Crystal	Space group	Functional	ΔE vs. P4/mmm order [meV atom⁻¹]
rhombohedral TiCrN₂	R3̄m, no. 166	PET-OMat-S (machine-learned potential)	-12.92